r2SCAN run on Ca3Pd12Ag in Pmmm, No. 47 finished: ΔHf = -0.39 eV per atom